First-principles data

1. amorphous In-Ga-Zn-O (In:Ga:Zn = 1:2:1), Ga atom (bonded to 4 O; 3.01 Å from the defect) at an O vacancy holding one H (charge +1; as H on metal; the missing O was bonded to 2 Ga and 1 Zn; nearest metals Ga at 1.6 Å, Zn at 2.6 Å, Ga at 2.7 Å, Ga at 2.9 Å and Ga at 3.1 Å): r2SCAN meta-GGA (remark: not checked against measurements; a learned potential made the glass; without the cell's charged background, about 0.2 eV higher per unit of positive charge; with the core hole its sign may differ) initial-state Ga 1s binding-energy shift (relative to its element's mean in the defect-free film) -0.06 eV, initial-state Ga 1s binding-energy shift (relative to the same atom without the defect) 0.13 eV
2. dissociation of adsorbed CH₄ into adsorbed CH₃ and adsorbed H on the Al-terminated (110) surface of Al₃Ti precovered with 8.6 CH₃ per nm², simulation cell of 1.4 nm² in the surface plane: harmonic transition-state theory on optB88-vdW//rev-vdW-DF2 (remark: the same calculation in rev-vdW-DF2 missed its lab check on clean surfaces' barriers; the layer has a lower arrangement that the search missed; the surface itself rearranges; counts from the reactant's rearranged layer; the top may be too high, as its layer is in a higher form than the reactant's; the layer is metastable) log10 of the reaction probability per collision from the gas (300 °C, if the layer doesn't block it) -25.6
3. bare monoclinic ZrO2(-111), C atom (bonded to 2 H, C and Al, and to Zr of the surface) of intact adsorbed AlEt3, coverage 0.75 per nm²: r²SCAN+rVV10 shortest bond length C-H 1.10 Å, longest bond length C-H 1.11 Å, bond length C-C 1.53 Å, bond length C-Al 2.10 Å, bond length C-Zr (to the surface) 2.68 Å, height above the adsorbate-free surface's top heavy atom 1.8 Å
4. PtAl₂ in Fm3̄m, K-for-Al substitution (K_Al): RPBE on r²SCAN geometries (remark: not checked against measurements) solution energy (against bulk K and bulk Al) 3.79 eV